DFT results

Q: What does hybrid DFT (HSE06) give for N occupying the oxygen site in a-InGaZnO4 cooled from the melt at 270 K/ps (O site with Ga–O = 1.88 Å, In–O = 2.08, 2.36 Å and Zn–O = 2.28 Å before defect formation) (remark: a learned potential made the glass; not checked against measurements, and a related check on crystals missed; a single hole may be bound too weakly; one site in one model; includes a lasting rearrangement of the glass)?
A: The charge-state transition level (+/0) under the CBM is 1.24 eV and the charge-state transition level (+/0) referenced to the VBM is 1.36 eV.